Calculated properties

* MgCd2Ga in No. 63: PBEsol DOS within ~0.4 eV of E_F 0.325 states/eV per atom
* ullmannite-type IrSbSe(001) surface in No. 198, 9.3 Å slab: GW (G0W0 from r2SCAN) calculated smallest direct gap 1.051 eV
* YPtPdIn in No. 164, V_Pt^0 defect, 32-site supercell: AM05 DOS within ~0.4 eV of E_F 0.536 states/eV per atom
* CaLa2InO in P4/mmm, neutral In-on-La antisite, 30-atom cell, from the pure elements: r2SCAN formation energy E_f 1.54 eV